First-principles data

1. LiAlB4C4 [P21/c, #14]: r²SCAN net magnetic moment μ 0.00 Bohr magnetons per atom
2. Nb7B2 [I4/mmm, #139]: r²SCAN formation energy -0.13 eV atom⁻¹
3. W2ReBe4B4 [I4/mmm]: r²SCAN density ρ 10.83 g cm⁻³, formation energy ΔE_cp relative to the most competing phases 198 meV atom⁻¹, cohesive energy 5.91 eV atom⁻¹, N(E_F) 0.35 per eV per atom
4. ScAlSiO5 [P21/c, #14]: r²SCAN density ρ 2.94 g cm⁻³, formation energy ΔE_cp relative to the most competing phases 38 meV atom⁻¹, cohesive energy 6.67 eV atom⁻¹
5. Ba4Mn2ScSbO10F [I41md, #109]: HSE theoretical E_g (direct) 2.45 eV
6. HfSnWSe6 [P3m1, #156]: r2SCAN+rVV10 formation energy -0.75 eV atom⁻¹
7. HfSbPS6 [P21/c, #14]: r2SCAN+rVV10 theoretical band gap 1.98 eV
8. NiNb2N4 [P1, #1]: r²SCAN density ρ 6.24 g cm⁻³, formation energy ΔE_cp relative to the most competing phases 183 meV atom⁻¹, cohesive energy 5.88 eV atom⁻¹
9. AgNiPS4 [P21/m]: r2SCAN+rVV10 formation energy -0.25 eV atom⁻¹
10. (H3O)FeO(AsF6)2 [Pnma, #62]: the RPA on the spins' coupling (on r2SCAN+U's orbitals) E_AFM − E_FM (RPA) -229 meV per magnetic atom, single-anion-mediated magnetic coupling from the RPA -114.4 meV
11. Pb3O2 [Pmmn, #59]: r2SCAN+rVV10 formation energy -1.00 eV atom⁻¹
12. Mg6Ni3Fe2O12 [P-3m1, #164]: r2SCAN+U density ρ 4.68 g cm⁻³, formation energy ΔE_cp relative to the most competing phases 37 meV atom⁻¹